First-principles data

amorphous InGaZnO4 generated with a cooling rate of 3 K/ps, Zn atom (bonded to 4 O; 2.96 Å from the defect) at an O vacancy holding two H (charge +2; as one H on metal and a hydroxyl; the missing O was bonded to 2 In and 1 Ga; nearest metals Ga at 1.9 Å, In at 2.0 Å, In at 2.3 Å, Ga at 3.3 Å and Zn at 3.6 Å); r2SCAN (remark: not checked against measurements; a learned potential made the glass; without the cell's charged background, about 0.2 eV higher per unit of positive charge; with the core hole its sign may differ); initial-state Zn 1s binding-energy shift (relative to its element's mean in the defect-free film): -0.31 eV; initial-state Zn 1s binding-energy shift (relative to the same atom without the defect): 0.06 eV
amorphous In-Ga-Zn-O (In:Ga:Zn = 1:1:2), Zn atom (bonded to 3 O; to 4 O without the defect; 1.98 Å from the defect) at an O vacancy (charge 0; the missing O was bonded to 1 Ga and 2 Zn; nearest metals Ga at 1.5 Å, Zn at 1.6 Å, Zn at 2.0 Å, Zn at 3.5 Å and Zn at 3.6 Å); r2SCAN (remark: not checked against measurements; a learned potential made the glass; with the core hole its sign may differ); initial-state Zn 1s binding-energy shift (relative to its element's mean in the defect-free film): 0.39 eV; initial-state Zn 1s binding-energy shift (relative to the same atom without the defect): 0.94 eV